compound; space group; case; functional; remark; result
O diffusion along the Σ13 (320)[001] symmetric tilt grain boundary in fcc Cu; -; -; DFT (PBEsol); the same calculation in r2SCAN missed its lab check; "interstitial O migration energy along [001] 0.55 eV; interstitial O migration energy along [2-30] 1.46 eV"
Si–H bond-breaking reaction of Si(SiH3)(SnH3)(OH)–H, a cluster model for SiGeSn, with HF2⁻(aq); -; 3 further explicit waters, etchant at 1 mol/L, associative path; LC-ωPBE-D3(BJ)/SMD//B3LYP-D4; this method missed its lab check; "Gibbs free energy of the reactant complex relative to the separated reactants at 25 °C 20.5 kJ mol⁻¹; ΔG_TS1 relative to the sum of the isolated reactants (Si–F bond making, T = 25 °C) 66.4 kJ mol⁻¹; ΔG(separated reactants → intermediate adduct) at 25 °C 37.8 kJ mol⁻¹; ΔG(TS2, Si–H cleavage + H transfer) vs. separated reactants at 25 °C 63.7 kJ mol⁻¹; G(product complex) − G(separated reactants) at 25 °C -55.2 kJ mol⁻¹"
formation of Al(N(CH3)2)Cl* and Cl* from Al(N(CH3)2)Cl2* on the NiAl(100) surface terminated by aluminum; -; -; harmonic transition-state theory on optB88-vdW//rev-vdW-DF2; the same calculation in rev-vdW-DF2 missed its lab check on barriers; "log10 of the forward rate constant in s⁻¹ at 200 °C 10.3; log10 of the forward rate constant in s⁻¹ at 300 °C 10.8; log10 of the forward rate constant in s⁻¹ at 400 °C 11.1; lg(k_rev/s⁻¹) at 300 °C, site-normalised, unit coverages 9.5; reactive sticking coefficient at 300 °C (log10) 0.0"
amorphous Ga-Zn-O with Ga:Zn = 1:2; -; "O atom (bonded to 2 Ga and 1 Zn; 3.06 Å from the defect) at interstitial H (charge -1; as H on metal; nearest metals Zn at 1.6 Å, Zn at 1.7 Å, Zn at 2.9 Å, Zn at 3.1 Å and Ga at 3.2 Å)"; DFT (r2SCAN); "not checked against measurements; a learned potential made the glass; usually not the lowest form at this charge; without the cell's charged background, about 0.2 eV higher per unit of positive charge; with the core hole its sign may differ"; "initial-state O 1s core-level shift (CLS) from the mean O binding energy in the defect-free film -0.21 eV; O 1s binding energy shift in the initial-state approximation, relative to the same atom without the defect -0.07 eV"
one excess Sb atom in hydrogenated a-Si with 10% H; -; charge +1, mean over cells; HSE06 on r2SCAN geometries; "not checked against measurements; a learned potential made the glass; a saddle is unconfirmed; a lower path may be missing; the glass settles at the lowest site, which raises the barrier"; E_m for migration 10 Å away from the lowest-energy site 3.24 eV
rhombohedral lanthanum aluminum oxide; R-3c; ruthenium at the lanthanum position; hybrid DFT (HSE06); -; "nearest-neighbor Ru-O distance (charge state +3) 1.62 Å; off-center displacement of Ru (charge state +3) 0.80 Å; nearest-neighbor Ru-O distance (charge state +1) 1.93 Å; off-center displacement of Ru (charge state +1) 0.96 Å; nearest-neighbor Ru-O distance (charge state 0) 1.95 Å; off-center displacement of Ru (charge state 0) 0.94 Å"
bixbyite indium sesquioxide; -; pair made of nitrogen at the oxygen position and titanium at the indium position, charge +3, spin 1/2, on the In site with 6 O at a mean 2.19 Å, about C1 symmetry, nucleus: N with 1 O at 1.34 Å, 1 Ti at 1.97 Å and 1 In at 2.52 Å, part of the defect and with the most spin; hybrid DFT (HSE06); -; p-orbital spin population in the atom's PAW sphere 0.423 electrons
OH-covered a-SiO2 with 4.1 OH sites per nm²; -; "reaction O-H* + O-GaCl2* → (O)2GaCl* + HCl (later ligand exchange; following O-H* + GaCl3 → O-GaCl2* + HCl; the grafted Ga is bonded to one O and one OH of the surface), 1.45 nm² cell"; HSE06-D3(BJ)//r2SCAN+rVV10; "not checked against measurements; one patch of a glass that a learned potential made"; ΔE_rxn,sep at the best site found 1.86 eV
polar orthorhombic hafnium dioxide; Pca2_1; pair made of fluorine at the oxygen position and yttrium at the hafnium position, charge -1, spin 1/2, on the O site with 3 Hf at a mean 2.10 Å, about C1 symmetry, nucleus: Hf with 6 O at 2.07 to 2.40 Å and 1 F at 2.16 Å, with the most spin; r2SCAN on HSE06 geometries; "hardly checked against measurements for such a metal; this charge is never the stable one; the electron may be partly the host's own; the orbital term is left out, and may be large; the isotropic part lacks core polarization"; "isotropic hyperfine coupling constant of ¹⁷⁷Hf -4.01 MHz; dipolar ¹⁷⁷Hf hyperfine coupling constant T (A∥ = a_iso + 2T) 5.63 MHz"
wurtzite aluminum nitride; -; pair made of titanium at the aluminum position and hydrogen at an interstitial site, charge -2, spin 1, about Cs symmetry, nucleus: Al with 4 N at 1.83 to 1.91 Å, 3.23 Å from the atom with the most spin, mean of 2 alike; DD-PBE0 on HSE06 geometries; the isotropic part lacks core polarization; "²⁷Al Fermi contact coupling A_iso 5.49 MHz; ²⁷Al anisotropic hyperfine constant b (A∥ = a + 2b) 0.52 MHz"
wurtzite Al0.75Sc0.25N alloyed with Ca and Zr at 8.33% and 8.33% of the cation sites, respectively; -; stress-free, one quasi-random Al28Sc12Zr4Ca4N48 cell, lowest unconstrained path found for polarization reversal in 48 formula units; HSE06 on r2SCAN+rVV10 geometries; -; computed energy gap (at the transition state) 3.24 eV
gas-phase electron-impact dissociative ionization e + TeF6 → TeF5⁺ + F + 2e; -; -; CCSD(T)//ωB97X-D3(BJ); not checked against measurements; thermochemical threshold at 0 K 14.99 eV
first intermediate in the aqueous cleavage of the Si-O bond of Si(OSiH3)(OH)F-OSiH3 (a cluster model of SiO2) by F⁻ with NH4⁺; -; "3 further explicit waters, etchant at 1 mol/L, its parts already together, associative path; at this point: adduct"; B3LYP-D4/C-PCM; -; internuclear distance of the scissile Si–O bond to the leaving group 1.676 Å
phosphorus diffusion along the (001) Σ5 twist boundary in fcc Ir; -; -; DFT (r2SCAN); this method missed its lab check; segregation energy relative to the most stable site in bulk Ir (negative = favourable) -1.62 eV
monoclinic zirconium oxide; P2_1/c; chromium at the zirconium position, charge +1, spin 1/2, about C1 symmetry, nucleus: O with 1 Cr at 1.84 Å and 2 Zr at 2.11 to 2.13 Å, 1.84 Å from the atom with the most spin; DD-PBE0 on HSE06 geometries; -; "¹⁷O isotropic hyperfine coupling constant 3.46 MHz; anisotropic part b of the ¹⁷O hyperfine interaction (A∥ = a_iso + 2b) -5.79 MHz; nuclear quadrupole coupling constant of ¹⁷O -3.89 MHz; Voronoi spin population of the atom -0.014 electrons"
wurtzite gallium(III) nitride; -; pair made of magnesium at the gallium position and zinc at the gallium position, charge -1, spin 1/2, about C1 symmetry, nucleus: Ga with 4 N at 1.94 to 1.96 Å, 4.86 Å from the atom with the most spin; r2SCAN on HSE06 geometries; "the isotropic part lacks core polarization; in a test radical the isotropic part was over 25% off the all-electron value"; "⁶⁹Ga isotropic hyperfine coupling -26.4 MHz; b(⁶⁹Ga) (axial hf term, A∥ = a + 2b) 3.70 MHz"
an adatom of Ni on free-standing monolayer WS2 (2H) under 2% biaxial compression; -; -; hybrid DFT (HSE06); such sites, shapes and spins missed their lab check; "out-of-plane height of Ni above the monolayer's outer atomic plane in the 0 charge state 0.99 Å; Bader charge of the Ni atom in charge state 0 0.29 e; total spin magnetisation (q = -1) 1 μ_B; Ni–S bond length to the nearest neighbor (q = -1) 2.09 Å; out-of-plane height of Ni above the monolayer's outer atomic plane in the -1 charge state 1.02 Å; Bader charge of the Ni atom in charge state -1 0.20 e"
InN (space group P63mc) doped with 2.0×10²¹ cm⁻³ C (6.25% of the In sublattice); -; periodic array of neutral dopants, at the undoped r2SCAN lattice, site symmetry m, no spin-orbit coupling; TASK on r2SCAN geometries; "not checked against measurements; the host is distorted throughout the cell; one dopant per cell can't show mixed charge states"; n/N_D 1
titanium diboride; P6/mmm; gold at the titanium position; optB86b-vdW on r2SCAN geometries; "not checked against measurements; may not be converged with the cell's size"; solution energy of Au relative to bulk Au and bulk Ti 7.44 eV
amorphous In-Ga-O with In:Ga = 3:1; -; "Ga atom (bonded to 5 O; 2.40 Å from the defect) at an O vacancy holding two H (charge +2; as one H on metal and a hydroxyl; the missing O was bonded to 3 In and 1 Ga; nearest metals Ga at 2.0 Å, In at 2.1 Å, In at 2.2 Å, In at 2.4 Å and In at 3.6 Å)"; DFT (r2SCAN); "not checked against measurements; a learned potential made the glass; without the cell's charged background, about 0.2 eV higher per unit of positive charge; with the core hole its sign may differ"; "initial-state Ga 1s core-level shift (CLS) from the mean Ga binding energy in the defect-free film -0.01 eV; Ga 1s binding energy shift in the initial-state approximation, relative to the same atom without the defect 0.08 eV"
SiH2CH3 adsorbed on Co/Si-terminated CoSi(100) precovered with 1.3 iPr-amd per nm²; -; 1.56 nm² cell, iPr-amd: N,N'-diisopropylacetamidinate; rev-vdW-DF2; this method missed its lab check on clean surfaces; formation energy relative to CH4(g), SiH4(g) and H2(g) -1.09 eV
OH/H-terminated Si(100)-(2×1) (one of each per dimer, all OH on the same side of the dimer row); -; band of the torsion of OH bonded to Si (one mode per cell) at the reacting site before the step O-H* + O-MoO2Cl* → (O)2MoO2* + HCl (earlier: MoO2Cl2 binds at O-H and loses Cl as HCl), 1.2 nm² cell; r2SCAN+rVV10; -; "wave number (harmonic) 546 cm^-1; harmonic band position after H → D exchange 395 cm^-1"
bare w-ZnO(10-10); -; "C atom (in C3H9Si; bonded to 3 H and Si; C-Si 1.88 Å) of reacted SiMe3Cl (split into C3H9Si (on O) and Cl (on Zn)), coverage 0.75 per nm²"; r2SCAN ΔSCF on r2SCAN+rVV10 geometries; "its lab check passed, but had no case like this; other products may be lower"; BE(C 1s) relative to E_vac of the surface prior to adsorption (single-line experimental calibration) 289.41 eV
Pd2Al3; P-3m1; D513 structure, in shear on (0001) along [-12-10], other stresses relaxed; DFT (r2SCAN); the indices depend on the axes' setting, which may be turned 180° about c from the usual one; "Cauchy shear stress at 1.4% shear strain 1.03 GPa; Cauchy shear stress at 3.5% shear strain 2.54 GPa; Cauchy shear stress at 7% shear strain 4.93 GPa; Cauchy shear stress at 10.5% shear strain 7.25 GPa; Cauchy shear stress at 14% shear strain 9.10 GPa; Cauchy shear stress at 17.5% shear strain 10.3 GPa"